Task: estimate the rev-vdW-DF2//r2SCAN+rVV10 result for initially bare 4H-SiC(11-20), after adsorbing 11.2 H per nm² (1.07 nm² cell) (remark: r2SCAN+rVV10 missed its lab check on level shifts).
Answer: modification-induced vacuum level shift, measured against the potential deep inside the slab -0.81 eV

Task: estimate the r2SCAN+rVV10 result for initially bare, fully dehydroxylated (siloxane-bridged) α-quartz SiO2(0001) after loss of 7.0 O/nm² and uptake of 2 Cl per O lost (1.44 nm² surface cell) (remark: a rebuilt layer, which a real surface needn't reach).
Answer: modification-induced vacuum level shift, measured against the potential deep inside the slab 0.09 eV

Q: What does rev-vdW-DF2//r2SCAN+rVV10 give for AlN(0001) with 0.75 ML F (relative to top-layer Al) and 2.0 HF nm⁻² adsorbed (1.00 nm² surface cell) (remark: a rebuilt layer, which a real surface needn't reach; the polar slab has an unscreened field)?
A: The modification-induced vacuum level shift, measured against the potential deep inside the slab is 0.08 eV.

Task: estimate the r2SCAN+rVV10 result for the originally bare (1-102) face of alpha-Al2O3 after uptake of 0.8 HF molecules per square nanometer (1.22 nm² surface cell).
Answer: modification-induced vacuum level shift, measured against the potential deep inside the slab 0.28 eV

Task: estimate the r2SCAN+rVV10 result for initially clean monoclinic WO3(001) with 2.8 O atoms per nm² replaced by S (1.08 nm² surface cell).
Answer: modification-induced vacuum level shift, measured against the potential deep inside the slab -0.62 eV

Task: estimate the r2SCAN+rVV10 result for amorphous Si2N2O with 1.7 NH2, 3.4 OH and 3.4 NH per nm², after adsorbing 5.1 HCl per nm² (1.18 nm² surface cell) (remark: a rebuilt layer, which a real surface needn't reach; one patch of a glass that a learned potential made; the starting surface has a lower form).
Answer: modification-induced vacuum level shift, measured against the potential deep inside the slab 1.08 eV

Task: estimate the r2SCAN+rVV10 result for HBr-adsorbed rutile GeO2(110) (surface density 8.4 HBr nm⁻², no preadsorbed species) (1.07 nm² surface cell) (remark: a rebuilt layer, which a real surface needn't reach; sensitive to the slab's thickness).
Answer: modification-induced vacuum level shift, measured against the potential deep inside the slab -1.52 eV

Task: estimate the HSE06//r2SCAN+rVV10 result for reconstructed, F-bearing fluorinated wurtzite ZnO(10-10) after substitution of F for O (1.5 O sites per nm², 2 F per site) (1.34 nm² surface cell) (remark: a rebuilt layer, which a real surface needn't reach).
Answer: modification-induced vacuum level shift, measured against the potential deep inside the slab 0.18 eV

Q: What does RPBE//r2SCAN+rVV10 give for originally adsorbate-free Si(111) in the (2×2) adatom/rest-atom reconstruction, with 1.3 Cl nm⁻² added by adsorption (1.53 nm² surface cell) (remark: r2SCAN+rVV10 missed its lab check on level shifts)?
A: The modification-induced vacuum level shift, measured against the potential deep inside the slab is 0.18 eV.

Task: estimate the HSE06//r2SCAN+rVV10 result for initially bare rutile SnO2(110), after adsorbing 1.6 HBr per nm² (1.29 nm² cell) (remark: sensitive to the slab's thickness).
Answer: modification-induced vacuum level shift, measured against the potential deep inside the slab -0.12 eV

Q: What does r2SCAN+rVV10 give for initially bare tetragonal SrTiO3(001), SrO-ended, after replacing 5.0 O per nm² by S (1.21 nm² surface cell)?
A: The modification-induced vacuum level shift, measured against the potential deep inside the slab is 2.80 eV.